We ran DD-r2SCANH with spin-orbit coupling on rhombohedral BN₂O₄Rb₂Y₃ in R3̄m and found that its difference between the lowest direct and fundamental band gaps (E_dir − E_g) in DD-r2SCANH is 0.05 eV.
We ran r2SCAN+rVV10 on orthorhombic Cd₄STe₃ in Pmm2 and found that its formation enthalpy is -0.56 eV/atom.